- low-density amorphous InGaZnO4 (5.53 g/cm³), Zn atom (bonded to 4 O; to 5 O without the defect; 3.61 Å from the defect) at interstitial H (charge -1; as a hydroxyl; nearest metals Ga at 2.4 Å, In at 2.6 Å, In at 2.8 Å, Ga at 2.8 Å and In at 2.8 Å): LAK on r2SCAN geometries (remark: such values missed their lab check; a learned potential made the glass; the structure isn't a minimum in HSE06; metals trap two of the electrons, and in HSE06 such forms are almost never as stable as charge +1; includes a lasting rearrangement of the glass) ⁶⁷Zn NQCC (C_Q) 12.8 MHz